First-principles data

- o-Hf₀.₅Zr₀.₅O₂(100) on a-SiO₂, Hf atom (bonded to 5 O at 1.94 to 2.16 Å; 2.3 Å from the defect's centre; 1.1 Å into the orthorhombic Hf0.5Zr0.5O2 from the interface) at an O vacancy (charge 0; 0.6 Å into the amorphous SiO2 from the interface) in a stack: HSE06 ΔSCF (remark: atoms' shifts narrowly missed their lab check; one small model of the interface; the alloy is an ordered stand-in; includes a wider rearrangement of the stack; the frozen core made Hf's shifts 21% too large in test molecules) core-level Hf 4f binding-energy shift (relative to the mean line inside the orthorhombic Hf0.5Zr0.5O2 without the defect) 0.11 eV
- monoclinic-phase (001) HfO₂ on top of a-SiO₂, Hf atom (bonded to 5 O at 2.07 to 2.31 Å and 1 Hf at 3.16 Å; 1.8 Å from the defect's centre; 1.6 Å into the monoclinic HfO2 from the interface) at an O vacancy (charge -1; spin moment 1 μB; 0.8 Å into the monoclinic HfO2 from the interface) in a stack: r2SCAN ΔSCF on HSE06 geometries (remark: atoms' shifts narrowly missed their lab check; one small model of the interface; the mean of any spin-split line; the frozen core made Hf's shifts 21% too large in test molecules) core-level Hf 4f binding-energy shift (relative to the same atom without the defect) -1.49 eV